According to r2SCAN+rVV10, the (100) face of AcS₃Sc in Pnma has an E_surf of 0.87 J m⁻². According to hybrid DFT (HSE06), Ag₃Al₄CuGe₄S₁₆ in P4̄ has an enthalpy of formation of -0.68 eV per atom. According to r2SCAN+rVV10, rubidium metaborate in Pnma has an enthalpy of formation of -2.43 eV per atom. When RbBO2 (R-3c) is measured, the formation enthalpy is -971 kJ/mol, or -2.516 eV/atom (298 K). At the r2SCAN+rVV10 level, MgS₃Zr in C2/m shows a magnetic moment of 0.00 μB per atom.